Calculated properties

At the r²SCAN level, H at an interstitial site in amorphous In-Sn-Zn oxide (In:Sn:Zn = 1:1:1 at. ratio) (remark: a learned potential made the glass; probably too shallow; leaves out levels buried in the valence band) shows a σ_sites of the occupied KS H level, charge -1 of 0.18 eV.

According to HSE06, H at an interstitial site in amorphous Al-Sn-Zn oxide (Al:Sn:Zn = 1:2:4 at. ratio) (remark: a learned potential made the glass; probably too shallow; leaves out levels buried in the valence band) has a σ_sites of the occupied KS H level, charge -1 of 0.31 eV.